[r2SCAN ΔSCF on r2SCAN+rVV10 geometries] bare Ru(0001) slab, surface Ru atom (bonded to 9 Ru, and to Cl of the adsorbate; level with the adsorbate-free surface's top heavy atom; one of 3 alike) beside the adsorbed product of the step HfCl4 → HfCl3* + Cl*, coverage 0.99 per nm² (remark: its lab check passed, but had no case like this; the product may have lower forms): binding energy Eb of the ruthenium 3d5/2 level with respect to the Fermi energy after calibration to one experimental line = 279.74 eV, ruthenium 3d5/2 core-electron binding energy shift (ΔCEBE) from the same level in the substrate = -0.26 eV, Ru 3d5/2 BE shift from the substrate line (initial-state part only) = -0.19 eV, final-state component of the Ru 3d5/2 CLS (referenced to the substrate line) = -0.07 eV